Computed values

According to r2SCAN, an O atom (bonded to 2 In and 1 Ga at 1.86 to 2.14 Å) (the lower in coupling of 2 such) in amorphous oxide of In and Ga in the atomic ratio 2:1 (defect-free quenched configuration #2) (remark: such values missed their lab check; a learned potential made the glass) has a ¹⁷O quadrupole coupling C_Q (eQV_zz/h) of 3.03 MHz and a quadrupole asymmetry parameter η of 0.53.

At the r²SCAN with semicore states level, an O atom (bonded to 3 In and 1 Zn at 1.99 to 2.28 Å) (the higher in coupling of 2 such) in a-In–Ga–Zn–O with cation ratio In:Ga:Zn = 10:1:1 (defect-free quenched configuration #2) (remark: such values missed their lab check; a learned potential made the glass) shows a ¹⁷O quadrupole coupling C_Q (eQV_zz/h) of 2.47 MHz.